Task: estimate the r2SCAN+rVV10 result for a Cl atom (bonded to Ti; accepting an H bond from O; one of 2 alike) of intact adsorbed TiCl4 on hydroxylated (001) face of anatase-phase TiO2 bearing 4.7 terminal OH groups per square nanometer (areal coverage of 0.78 per square nanometer) (remark: the real surface's full reconstruction is left out; a bond of the surface opens).
Answer: bond length Cl-Ti 2.25 Å, hydrogen-bond length from H to its acceptor (accepted from O) 2.60 Å and height above the adsorbate-free surface's top heavy atom 1.9 Å